formula  case  functional  remark  Bloch spectral weight of the unfolded band at the Fermi level EF [%]  fraction of the band's weight on tin at the Fermi surface [%]  percentage contribution of the replaced atom to the undoped band at the Fermi level [%]
InAs (F-43m) at 6.25% Sn occupancy of the As site (1.1×10²¹ Sn atoms per cm³)  periodically repeated neutral impurity, at the pure host's r2SCAN+rVV10 lattice constants, SOC not included  r2SCAN  not checked against measurements  59  18  4.6